Calculated properties

Crystal	Theory	Strongest infrared line wavenumber [cm-1]	Highest infrared intensity among the vibrational modes [km/mol]	Total infrared intensity [km/mol]	Maximum polar LO phonon wavenumber [cm-1]
ordered inverse spinel Mg$_2$MnO$_4$	r2SCAN+U and HSE06	470	769	4882	764